Calculated properties

CsCl-type AlSc, -1.5% biaxial strain in the (001) plane | LDA (remark: doubtful: differences from other cells or methods may come from unequal k-meshes, smearings or other settings; without LO-TO splitting) | highest-frequency Γ mode without LO–TO splitting: 300 cm-1
monoclinic Pt$_{2}$S$_{8}$SnZr [C2/m, monoclinic] | GGA-PBE | cell volume per atom: 22 Å³ per atom